First-principles data

A neutral tungsten vacancy defect (next to 4 Mo and 4 W) in orthorhombic TaW2Mo intermetallic (Pmmm) (32-site supercell, all Δμ = 0 relative to the elemental phases) was studied in LAK (remark: doubtful: it includes the strain energy of another functional's geometry), where its E_f equals 4.61 eV.
Within r2SCAN-L, a neutral nickel vacancy defect in orthorhombic hafnium nickel silicide (Hf2NiSi3) (Fmmm) (36-site supercell, all Δμ = 0 relative to the elemental phases) (remark: doubtful: it includes the strain energy of another functional's geometry) is found to have an E_f of 1.17 eV.